At the r2SCAN-L level, ZrCrSi4C6 (Pmm2) (-3% uniaxial strain along [001], other dimensions held) shows a net spin moment of 0.14 μB per atom.
According to LDA, C10H2CuF12O4 (P-1) (P = 2 GPa) has a net spin moment of 0.03 μB per atom.
At the PBEsol level, Co6PtNi (Pmm2) shows a net spin moment of 1.35 μB per atom.
At the PBEsol+SOC level, Pt3Ni (P4/mmm) (remark: not the ground state) shows a net spin moment of 0.27 μB per atom.
According to r2SCAN, V2Al2BaO8 (P-3) has a net spin moment of 0.15 μB per atom.
At the HSE06 level, MnCo4Te6 (R-3) (-3% biaxial strain in the (0001) plane, other dimensions held) (remark: not the ground state) shows a net spin moment of 0.69 μB per atom.
At the WC level, MnFe2Pt2Ni5 (P4mm) shows a net spin moment of 1.17 μB per atom.
At the r2SCAN level, Ni2CoFe2Mn (Pmmm) (cell parameters taken from MnFe2PtNi2) shows a net spin moment of 2.09 μB per atom.